Simulation summary

According to DFT-r2SCAN, BaLa2Mn3N6 (C2) has a weight fraction released as N2 in the first step of 1.3 %.